Compound; Symmetry; Case; Method; Remark; Result
tetragonal ordered CdS0.4Se0.6; I-4m2; -; PET-OMat-S (machine-learned potential); -; formation energy per atom -0.63 eV per atom
monoclinic Y2O3; C2/m; +3.38% shear, axes [100] and [010]; r²SCAN; -; "average distance from each atom to its closest neighbor 2.230 Å; d_min(Y–first shell) 2.186 Å; longest Y–neighbour distance in the first coordination sphere 2.712 Å"
monoclinic TiGeO4; P21/c; -; HSE; -; calculated energy band gap 3.21 eV
LiNbPtZn; F-43m; -; LC-ωPBE; -; softest optical mode frequency at q = 0 (negative if unstable) 203.3 1/cm
La3YCo4; Imm2; -; GGA-PBEsol; -; "formation energy referenced to the P63/mmc phases of LaCo and YCo 2.260 meV atom⁻¹; polycrystalline Poisson's ratio ν (Hill average) 0.369; polycrystalline longitudinal sound velocity 3.875 km/s; v_t (polycrystal) 1.768 km/s; Debye temperature (elastic) 214.7 K"
V2SiO5; I41/amd; -3% uniaxial strain along [001]; r²SCAN; -; volume 11.0 Å³/atom
orthorhombic Co4La2Sb3As; Amm2; -; GGA-PBEsol; -; "density of states within about 0.4 eV of the Fermi energy 0.723 states/eV per atom; spin polarisation in the vicinity of the Fermi level -30.19 %; Hill-averaged shear modulus G_H 54.41 GPa; VRH-averaged elastic modulus E 140.2 GPa; highest Gamma-point phonon wavenumber of the calculated cell 273.6 1/cm; largest atomic spin magnetic moment 0.809 μ_B"
monoclinic SnCd2Cs2Te4; C2/m; -2% [100] uniaxial strain; GGA-PBEsol; -; volume 36.4 Å³/atom
cubic Zn4YCa; F-43m; -; GGA-PBEsol; -; incompressibility 67 GPa
orthorhombic Pt2PdSrO6; Cmmm; -; SCAN; doubtful: it includes the strain energy of another functional's geometry; formation energy per atom -1.30 eV per atom
tetragonal MnK2Cl4Br2; I4/mmm; biaxially strained by +2.4% in the (001) plane; r²SCAN; -; net magnetic moment μ 0.33 Bohr magnetons per atom
Mg2Zn2Se3Te; R3m; -; r²SCAN; -; directional harmonic mean hole mass ⟨1/m_h*⟩⁻¹ 0.340 m₀